Task: estimate the HSE06 on r²SCAN+rVV10 geometries result for tetragonal (P42/nmc) Hf0.5Zr0.5O2 with La on 12.5% of the cation sites and compensating vacancies on 3.12% of the O sites (clamped to the polar phase's (001) plane at 0% biaxial strain, in its own lowest orientation, one quasi-random Hf14Zr14La4O62 cell) (remark: not checked against measurements; the tetragonal cell is distorted, and is tetragonal only on average).
Answer: offset of the highest occupied level from that of the polar Pca2_1 film, aligned at the anions 0.06 eV and conduction band minimum relative to that of the polar Pca21 film (aligned at the anions) 0.21 eV

Task: estimate the HSE06 on r²SCAN+rVV10 geometries result for monoclinic (P21/c) Hf0.5Zr0.5O2 with Be on 3.12% of the cation sites and compensating vacancies on 1.56% of the O sites (clamped to the polar phase's (001) plane at -2% biaxial strain, in its own lowest orientation, one quasi-random Zr16Hf15BeO63 cell) (remark: not checked against measurements).
Answer: offset of the highest occupied level from that of the polar Pca2_1 film, aligned at the anions -0.02 eV and conduction band minimum relative to that of the polar Pca21 film (aligned at the anions) -0.21 eV

Task: estimate the HSE06 on r²SCAN+rVV10 geometries result for Nd-doped, O-deficient tetragonal ZrO2 (P42/nmc) with Nd on 6.25% of cation sites and compensating vacancies on 1.56% of O sites (ε_xx = ε_yy = 0% referred to the polar phase's (111) plane, this phase's own lowest-energy orientation, one SQS realization, Zr30Nd2O63) (remark: not checked against measurements; the tetragonal cell is distorted, and is tetragonal only on average; 4f levels left out).
Answer: offset of the highest occupied level from that of the polar Pca2_1 film, aligned at the anions -0.01 eV and conduction band minimum relative to that of the polar Pca21 film (aligned at the anions) 0.71 eV

Q: What does HSE06 on r²SCAN+rVV10 geometries give for Y-doped, O-deficient tetragonal HfO2 (P42/nmc) with Y on 12.5% of cation sites and compensating vacancies on 3.12% of O sites (ε_xx = ε_yy = -2% referred to the polar phase's (111) plane, this phase's own lowest-energy orientation, one SQS realization, Hf28Y4O62) (remark: not checked against measurements; the tetragonal cell is distorted, and is tetragonal only on average)?
A: The offset of the highest occupied level from that of the polar Pca2_1 film, aligned at the anions is -0.01 eV and the conduction band minimum relative to that of the polar Pca21 film (aligned at the anions) is 0.50 eV.

Q: What does HSE06 on r²SCAN+rVV10 geometries give for Sr-doped, O-deficient tetragonal HfO2 (P42/nmc) with Sr on 6.25% of cation sites and compensating vacancies on 3.12% of O sites (ε_xx = ε_yy = -2% referred to the polar phase's (111) plane, this phase's own lowest-energy orientation, one SQS realization, Hf30Sr2O62) (remark: not checked against measurements; the tetragonal cell is distorted, and is tetragonal only on average)?
A: The offset of the highest occupied level from that of the polar Pca2_1 film, aligned at the anions is 0.09 eV and the conduction band minimum relative to that of the polar Pca21 film (aligned at the anions) is 0.44 eV.

Q: What does HSE06 on r²SCAN+rVV10 geometries give for yttrium- and tantalum-codoped HfO2, space group Pbcn (No. 60), cation-site fractions 6.25% Y and 6.25% Ta (ε_xx = ε_yy = -2% referred to the polar phase's (001) plane, this phase's own lowest-energy orientation, one SQS realization, Hf28Y2Ta2O64) (remark: not checked against measurements)?
A: The offset of the highest occupied level from that of the polar Pca2_1 film, aligned at the anions is -0.40 eV and the conduction band minimum relative to that of the polar Pca21 film (aligned at the anions) is 0.15 eV.